Computed values

compound, system, method, "distance from the Li atom to its nearest neighbour, S (charge 0) [Å]", displacement of the Li atom from the lattice site (charge 0) [Å], "distance from the Li atom to its nearest neighbour, S (charge -1) [Å]", displacement of the Li atom from the lattice site (charge -1) [Å], "distance from the Li atom to its nearest neighbour, S (charge -2) [Å]", displacement of the Li atom from the lattice site (charge -2) [Å]
rhombohedral MoS2, lithium incorporated on the molybdenum sublattice (LiMo), HSE06, 2.47, 0.06, 2.47, 0.02, 2.46, 0.04